When the gas-phase dissociative electron attachment e⁻ + BCl3(SMe2) → BCl3⁻ + Me2S is calculated with B2GP-PLYP-D3(BJ)//ωB97X-D3(BJ) (remark: not checked against measurements), the thermochemical threshold at 0 K is 0.21 eV.
When Ni₂LuGe₂ (I4/mmm) is calculated with DFT (r2SCAN) (remark: not checked against measurements), the Lu s-orbital share of the PDOS at E_F is 1 %, the Lu d contribution to the projected density of states at the Fermi level is 22 %, the Ni s-orbital share of the PDOS at E_F is 1 %, the Ni p contribution to the projected density of states at the Fermi level is 2 %, the Ni d contribution to the projected density of states at the Fermi level is 51 % and the Ge s-orbital share of the PDOS at E_F is 2 %.
When V_Ge in alpha-quartz GeO₂ (P3₁21) (charge -3, spin 1/2, about C1 symmetry, nucleus: Ge with 4 O at 1.73 to 1.77 Å, 1.77 Å from the atom with the most spin) is calculated with hybrid DFT (HSE06) (remark: this charge is never the stable one), the ⁷³Ge quadrupolar coupling constant is 10.0 MHz, the electric field gradient asymmetry parameter is 0.83, the ∫(ρ↑ − ρ↓) dV over the atom's Voronoi cell is -0.007 electrons, the s contribution to the site's PAW-sphere spin magnetisation is -0.008 electrons, the N_p↑ − N_p↓ in the atom's PAW sphere is -0.014 electrons and the N_d↑ − N_d↓ in the atom's PAW sphere is 0.008 electrons.
We ran transition-state theory on HSE06-D3(BJ)//r2SCAN+rVV10 on the reaction Si3H8 → SiH(SiH3)2* + H* on a-Al₂O₃ with an OH site density of 7.2 sites/nm² (1.11 nm² cell, gas at 10 Pa) (remark: r2SCAN+rVV10 missed its lab check on sticking probabilities; a higher saddle may lie on the way; includes a surface proton's move; one patch of a glass that a learned potential made; the slab has a lower form; with estimated vibrations) and found that its common logarithm of the forward reaction rate coefficient (per second, from the adsorbed state) at 250 °C is -3.2.
We ran harmonic transition-state theory on RPBE//rev-vdW-DF2 on the Rh(PF₃)₃* → Rh(PF₃)₂* + PF₃* step on Si-terminated RhSi(011), MnP prototype, with b < a < c and found that its decadic logarithm of the forward rate coefficient in s⁻¹ at 200 °C is 3.1, its decadic logarithm of the forward rate coefficient in s⁻¹ at 300 °C is 4.7, its decadic logarithm of the forward rate coefficient in s⁻¹ at 400 °C is 5.8 and its log10 k_b (s⁻¹ per site, unit coverages) at 300 °C is 3.8.
We ran r2SCAN+rVV10 on the reaction O-H* + Hf(OtBu)4 → O-Hf(OtBu)3* + tBuOH (Hf(OtBu)4 = tetrakis(tert-butoxo)hafnium) at a full inhibitor layer of (dimethylamino)trimethylsilane (bound by SiMe3(NMe2) + H* → SiC3H9* + C2H7N; 2.5 per nm²), less one molecule per cell, on a-HfO₂ with an OH site density of 6.7 sites/nm² (1.19 nm² cell) (remark: one patch of a glass that a learned potential made) and found that its Bader net atomic charge of the reacting H at the saddle point is 0.61 e and its Bader net atomic charge of the reacting Hf at the saddle point is 2.68 e.
We ran transition-state theory on HSE06-D3(BJ)//r2SCAN+rVV10 on the reaction O-H* + Ru(EtCp)(NC4H4) → O-Ru(EtCp)* + pyrrole (Ru(EtCp)(NC4H4) = (ethylcyclopentadienyl)(pyrrolyl)ruthenium) at a full inhibitor layer of bis(dimethylamino)dimethylsilane (bound by SiMe2(NMe2)2 + H* → SiC4H12N* + C2H7N; 2.1 per nm²) on a-SiO₂ with an OH site density of 4.1 sites/nm² (1.45 nm² cell, gas at 10 Pa) (remark: not checked against measurements; no saddle was found; one patch of a glass that a learned potential made; the products lie above the transition state; the slab has a lower form; with estimated vibrations) and found that its log10 of the fraction of impinging molecules that react at 250 °C is -12.9.
We ran optB88-vdW//rev-vdW-DF2 on atomic carbon adsorbed on Ti₅Si₃(0001) exposing both Si and Ti atoms (remark: the same calculation in rev-vdW-DF2 missed its lab check; the program warned about an electronic state) and found that its E_form using CH₄ gas and H₂ gas as references is 0.84 eV.